First-principles data

1. HgMo4S8 (Cmc21): DFT-r2SCAN G 16 GPa, Young's modulus 39 GPa
2. cubic antiperovskite Ca3SnO: r2SCAN+rVV10 G 53 GPa, Young's modulus 124 GPa
3. KBa2AsO (No. 62): r2SCAN+rVV10 G 20 GPa, Young's modulus 52 GPa
4. α-zinc sulfate: DFT-r2SCAN G 39 GPa, Young's modulus 101 GPa
5. Ba4Ag3Si20 (No. 223): DFT-r2SCAN G 39 GPa, Young's modulus 99 GPa
6. Na3SbO (P21): r2SCAN+rVV10 G 13 GPa, Young's modulus 33 GPa
7. Ag3Co3MnO8 (No. 10): r2SCAN+U+rVV10 G 51 GPa, Young's modulus 135 GPa
8. CsCu6O8 (No. 65): DFT-r2SCAN G 21 GPa, Young's modulus 57 GPa
9. alpha-Ta5Si3 (I4/mcm): DFT-r2SCAN G 124 GPa, Young's modulus 315 GPa
10. W2MoN3 (No. 99): DFT-r2SCAN G 232 GPa, Young's modulus 573 GPa
11. Ba7Ge4Te5 (Pm): DFT-r2SCAN G 10 GPa, Young's modulus 27 GPa
12. LaY7O12 (No. 15): DFT-r2SCAN G 62 GPa, Young's modulus 163 GPa